Calculated properties

compound  space group  case  theory  result
Mg1 O6 Sc2 Si1  #146  -  DFT (r2SCAN)  lowest q = 0 optical phonon frequency ν_opt (minus sign if imaginary) 231.0 cm^-1; one-third of the trace of the high-frequency dielectric tensor 3.871; orientationally averaged refractive index in the long-wavelength limit 1.968; linear birefringence (e-ray index minus o-ray index) -0.056
S5 Se1 Sn2 Zr1  #156  -  rVV10  lowest q = 0 optical phonon frequency ν_opt (minus sign if imaginary) 23.12 cm^-1
C1 F2 N2 Sr2  #164  uniaxially strained by -0.5% along [1-100]  HISS  lowest q = 0 optical phonon frequency ν_opt (minus sign if imaginary) 74.24 cm^-1
yttrium scandium silicide (YScSi2)  #38  using the YScGe2 cell parameters  SevenNet-0 (machine-learned potential)  lowest q = 0 optical phonon frequency ν_opt (minus sign if imaginary) 101.5 cm^-1
InGaAl3As5  Imm2  -  hybrid DFT (HSE06)  lowest q = 0 optical phonon frequency ν_opt (minus sign if imaginary) 54.99 cm^-1
rubidium aluminum telluride (RbAlTe2)  #140  -  PET-MAD-S 1.6 (machine-learned potential)  lowest q = 0 optical phonon frequency ν_opt (minus sign if imaginary) 51.42 cm^-1; isotropic average of the lattice thermal conductivity tensor at room temperature 1.502 W/m-K; lattice contribution to the thermal conductivity normal to the c axis at room temperature 0.780 W/m-K; κph ∥ c at room temperature 2.944 W/m-K; lattice thermal conductivity (κxx + κyy + κzz)/3 at room temperature with one isotope per element 1.514 W/m-K
LaCo2B2  I4/mmm  -3% biaxial strain in the (001) plane, other dimensions held  MACE-MPA-0 (machine-learned potential)  lowest q = 0 optical phonon frequency ν_opt (minus sign if imaginary) 143.3 cm^-1
lead zirconium hafnium oxide (Pb3Zr2HfO9)  #156  -  SevenNet-0+D3(BJ) (machine-learned potential)  lowest q = 0 optical phonon frequency ν_opt (minus sign if imaginary) -43.38 cm^-1
ZrTiSe2Te2  P3m1  +1% uniaxial strain along [11-20]  rVV10  lowest q = 0 optical phonon frequency ν_opt (minus sign if imaginary) 23.95 cm^-1
F1 N1 Th1  #166  under biaxial strain of +2.25% in the (0001) plane  SevenNet-0 (machine-learned potential)  lowest q = 0 optical phonon frequency ν_opt (minus sign if imaginary) 78.58 cm^-1
strontium iridium rhodium boride (SrIrRhB2)  #119  -  DFT-PBEsol  lowest q = 0 optical phonon frequency ν_opt (minus sign if imaginary) 98.30 cm^-1
ordered Mg0.75Cd0.25Te  #215  4 GPa  DFT-PBEsol  lowest q = 0 optical phonon frequency ν_opt (minus sign if imaginary) 24.84 cm^-1; isotropic average of the lattice thermal conductivity tensor at room temperature 1.551 W/m-K; lattice thermal conductivity (κxx + κyy + κzz)/3 at room temperature with one isotope per element 1.563 W/m-K